Within r²SCAN+rVV10, the band of the O-H stretch of hydrogen-bonded OH bonded to Si (the higher in wavenumber of 2 such; one mode per cell) at the reacting site before the step (O)2Hf(NEtMe)2* + H2O → (O)2Hf(NEtMe)(OH)* + HNEtMe (earlier: Hf(NEtMe)4 binds at O-H and loses NEtMe as HNEtMe, then the grafted group loses NEtMe as HNEtMe to another O-H) on amorphous SiO₂ surface carrying 4.1 × 10¹⁴ OH/cm² (A_cell = 1.5 nm²) (remark: not checked against measurements; one small patch, and a learned potential made the glass) is found to have an absolute IR intensity A per cell (E-field perpendicular to the surface) of 2.2 km/mol.